Simulation summary

When a 2-atom Sb cluster on 4H-SiC(0001), with one H on each top Si atom (lowest form found, unreacted with the surface) is calculated with r2SCAN+rVV10 (remark: this method missed its lab check), the mean adsorption energy per atom relative to free atoms (positive = exothermic) is 1.52 eV. We ran HSE06+D3(BJ)//r2SCAN+rVV10 on a 4-atom Ag cluster on α-cristobalite SiO2(101) with 2.4 OSiMe3 and 2.4 OH per nm² (lowest form found, unreacted with the surface) (remark: the same calculation in r2SCAN+rVV10 missed its lab check; may include a change of the surface itself; an atom lies within the surface) and found that its mean adsorption energy per atom relative to free atoms (positive = exothermic) is 1.45 eV and its fragmentation energy, N → 2 + 2 atoms, both fragments adsorbed is 0.82 eV. We ran r2SCAN+rVV10 in VASP on a 4-atom In cluster on monolayer MoSe2 (lowest form found, unreacted with the surface) (remark: this method missed its lab check) and found that its mean adsorption energy per atom relative to free atoms (positive = exothermic) is 1.76 eV.